Simulation summary

monoclinic Si$_{5}$Se$_{5}$S in Cm was studied in HSE (remark: doubtful: it includes the strain energy of another functional's geometry), where its formation enthalpy equals 0.01 eV atom⁻¹.
Within GGA-PBEsol, monoclinic AgHg$_{2}$GaSe$_{3}$S in Cm is found to have a formation enthalpy of -0.31 eV atom⁻¹.
Within MS-B86bl, C10H9ClN2O in P-1 (remark: doubtful: it includes the strain energy of another functional's geometry) is found to have a formation enthalpy of -0.08 eV atom⁻¹.
Within SevenNet-l3i5 (machine-learned potential), tetragonal HfZrTi$_{2}$Ni$_{2}$Ru$_{2}$ in P$\bar{4}$m2 is found to have a formation enthalpy of -0.53 eV atom⁻¹.
trigonal Sr$_{3}$Sc$_{2}$HfO$_{9}$ in P$\bar{3}$m1 was studied in GGA-PBEsol, where its formation enthalpy equals -3.01 eV atom⁻¹.
VMnPt4Al2 in #99 was studied in r²SCAN (remark: doubtful: it includes the strain energy of another functional's geometry), where its formation enthalpy equals -0.85 eV atom⁻¹.
IrCuCdGa in I-4m2 was studied in RPA@r2SCAN, where its formation enthalpy equals -0.07 eV atom⁻¹.
Within HSE, trigonal HfW$_{3}$Se$_{5}$Te$_{3}$ in P3m1 (remark: doubtful: it includes the strain energy of another functional's geometry) is found to have a formation enthalpy of -0.32 eV atom⁻¹.
Within GGA-PBEsol, tetragonal Ba$_{2}$Sc$_{2}$Sn$_{2}$O in I4/mmm is found to have a formation enthalpy of -1.42 eV atom⁻¹.
orthorhombic HIrS$_{2}$ in Pmn2$_{1}$ was studied in RPA@r2SCAN, where its formation enthalpy equals -0.37 eV atom⁻¹.
cubic MgV$_{2}$S$_{4}$ in Fd$\bar{3}$m was studied in r²SCAN, where its formation enthalpy equals -1.30 eV atom⁻¹.
Within r²SCAN, Cu6Pb in R-3m is found to have a formation enthalpy of 0.16 eV atom⁻¹.
monoclinic La$_{2}$YIn$_{3}$S$_{6}$ in C2/m was studied in SevenNet-0 (machine-learned potential), where its formation enthalpy equals -1.45 eV atom⁻¹.
orthorhombic Ta$_{6}$MoW$_{4}$Ru in Imm2 was studied in HSE, where its formation enthalpy equals -0.23 eV atom⁻¹.
Ta2MoCo9 in R3m was studied in GGA-PBEsol, where its formation enthalpy equals -0.22 eV atom⁻¹.
cubic BaSrHgSi in F$\bar{4}$3m was studied in r2SCAN+rVV10 (remark: doubtful: it includes the strain energy of another functional's geometry), where its formation enthalpy equals -0.51 eV atom⁻¹.